G0W0@ωB97X-D3(BJ)//ωB97X-D3(BJ) gives gaseous CoF(iPr-amd) (name: (N,N'-diisopropylacetamidinato)fluorocobalt) (remark: not checked against measurements) a binding energy of occupied level 49 counted down from the HOMO, degenerate levels counted once of 25.2 eV, a binding energy of occupied level 50 counted down from the HOMO, degenerate levels counted once of 27.0 eV, a binding energy of occupied level 51 counted down from the HOMO, degenerate levels counted once of 29.4 eV and a binding energy of occupied level 52 counted down from the HOMO, degenerate levels counted once of 33.5 eV.